{"compound": "InAsS3Se", "space_group": "P1", "method": "HSE06", "volume [Å³ per atom]": 27.9}
{"compound": "titanium silver telluride (Ti3AgTe6)", "space_group": "R-3", "system": "(11-20) surface plane, 13.1 Å slab", "method": "PBEsol", "surface energy [J/m²]": 0.48}
{"compound": "La-Ni-In compound LaNi9In2", "space_group": "P4/mbm", "method": "r2SCAN", "lattice constant a [Å]": 8.239, "lattice constant c [Å]": 4.869, "density [g/cm³]": 9.012, "mean distance to the nearest neighbour [Å]": 2.499, "shortest distance between two atoms [Å]": 2.371, "experiment": "a = 8.339, c = 4.877 Å (YNi9In2 type)"}
{"compound": "Zr-Ni-Al compound ZrNi2Al5", "space_group": "I4/mmm", "method": "r2SCAN", "lattice constant a [Å]": 3.998, "lattice constant c [Å]": 14.48, "density [g/cm³]": 4.930, "mean distance to the nearest neighbour [Å]": 2.503, "shortest distance between two atoms [Å]": 2.395, "experiment": "a = 4.01 Å (tetragonal)"}
{"compound": "tantalum niobium vanadium oxide (Ta2NbVO10)", "space_group": "P-4m2", "method": "TM", "energy of formation [eV per atom]": -2.64}
{"compound": "ordered Ta0.25Nb0.75Fe2", "space_group": "R3m", "method": "SOGGA", "density of states within about 0.4 eV of the Fermi level [states/eV per atom]": 1.333, "spin polarisation near the Fermi level [%]": -8.99, "largest spin moment on one atom [μB]": 1.599}
{"compound": "full-Heusler MnCo2Al", "system": "Sb at the Mn position (SbMn), on 1 of 8 sublattice sites", "method": "PBEsol", "density of states within about 0.4 eV of the Fermi level [states/eV per atom]": 0.581, "spin polarisation near the Fermi level [%]": 69.31, "net spin moment of the cell [μB]": 30.03, "largest spin moment on one atom [μB]": 2.723}
{"compound": "Nb-Sn compound Nb8Sn", "space_group": "I4/mmm", "method": "r2SCAN", "density of states within about 0.2 eV of the Fermi level [states/eV per atom]": 1.084}
{"compound": "Pt-Cu-Al compound Pt4Cu2Al9", "space_group": "P-1", "system": "neutral Al vacancy defect (VAl) (next to 6 Al and 5 Pt), 30 atoms/cell", "method": "r2SCAN", "density of states within about 0.4 eV of the Fermi level [states/eV per atom]": 0.229}
{"compound": "Ta-V-Pt compound Ta3VPt12", "space_group": "Fmm2", "method": "PET-OMAD-S (machine-learned potential)", "shear modulus (Hill average) [GPa]": 102.6, "Young's modulus (Hill average) [GPa]": 273.3, "highest zone-centre vibration of the computed cell [cm⁻¹]": 222.1, "energy of mixing from VPt3 and TaPt3 in the Pmmn structure [meV/atom]": 3.379, "Poisson's ratio (Hill average)": 0.332, "longitudinal speed of sound in a polycrystal [km/s]": 4.495}
{"compound": "Ti4CdCu", "space_group": "Cmmm", "method": "r2SCAN-L", "theoretical band gap [eV]": 0.00}
{"compound": "Cu2GeS2Se", "space_group": "Imm2", "system": "(010) surface, 16.8 Å film", "method": "LDA", "work function [eV]": 4.74}
{"compound": "A15 Cr3Si", "system": "Ag at the Cr position (AgCr), on 1 of 24 sublattice sites", "method": "rev-vdW-DF2", "remark": "doubtful: it includes the strain energy of another functional's geometry", "substitution energy [eV]": 3.42}
{"compound": "Sc-Hf-Ir compound ScHfIr2", "space_group": "Cmmm", "method": "TPSS", "density of states within about 0.4 eV of the Fermi level [states/eV per atom]": 0.535}
{"compound": "Ag2SiTe3(0 1 0)", "space_group": "Imm2", "system": "6.5 Å slab", "method": "mBEEF", "remark": "doubtful: it includes the strain energy of another functional's geometry", "surface energy [J/m²]": 0.15}
{"compound": "Cu2MnSiS4(1 0 0)", "space_group": "I-42m", "system": "10.6 Å slab", "method": "r2SCAN", "surface energy [J/m²]": 1.01}
{"compound": "vanadium tin selenide (V3SnSe8)", "space_group": "P-3m1", "method": "r2SCAN+D3(BJ)", "energy of formation [eV per atom]": -0.66}
{"compound": "magnesium lead fluoride (Mg2PbF6)", "space_group": "P-31m", "method": "SevenNet-0+D3(BJ) (machine-learned potential)", "energy of formation [eV per atom]": -3.14}
{"compound": "nickel germanide (NiGe)", "space_group": "P6/mmm", "method": "r2SCAN", "density of states within about 0.2 eV of the Fermi level [states/eV per atom]": 0.599}
{"compound": "lanthanum yttrium scandium selenide (La3Y3ScSe8)", "space_group": "R-3m", "system": "neutral Y vacancy defect (VY), relative to the pure elements, supercell of 30 atoms", "method": "HSE06", "remark": "doubtful: it includes the strain energy of another functional's geometry", "defect formation energy [eV]": 1.75}
{"compound": "CrCuAl", "space_group": "P4/nmm", "system": "Cd substituting for Al, 1 in 8", "method": "PET-OMAD-S (machine-learned potential)", "substitution energy [eV]": 1.42}
{"compound": "lanthanum cobalt telluride (La6CoTe2)", "space_group": "P31m", "system": "Ba at the La position (BaLa) (13-fold site), on 1 of 18 sublattice sites", "method": "HSE06", "remark": "doubtful: the cells may differ in a second way, such as a distortion that only some of them made, so their differences needn't come from the stated change", "substitution energy [eV]": 0.50}
{"compound": "Y-Au-Zn compound Y2Au4Zn5", "space_group": "Fmmm", "system": "neutral Au antisite on the Zn site (AuZn) (site 3 of 3), relative to the pure elements, supercell of 33 atoms", "method": "vdW-DF3-opt1", "remark": "doubtful: it includes the strain energy of another functional's geometry", "defect formation energy [eV]": 0.24}
{"compound": "Ba2Zn7Al", "space_group": "P-4m2", "method": "HSE06", "density of states within about 0.4 eV of the Fermi level [states/eV per atom]": 0.545}